According to r2SCAN+rVV10, Nd2SbTe3 in Pccm has a difference between the highest and the lowest plasma frequency of 5.34 eV.
According to PBEsol, Rh2CdIn in Fm-3m has a phonon-limited resistivity at 300 K along the best direction of 3.65 μΩ cm, a ratio of the highest to the lowest resistivity by direction of 1.00, a phonon-limited resistivity at 77 K by Ziman's formula of 0.65 μΩ cm, a rise of the phonon-limited resistivity with temperature at 300 K of 0.353 % per K, a Drude lifetime of the electrons at 300 K of 49.4 fs and a plasma energy in PBEsol of 5.21 eV.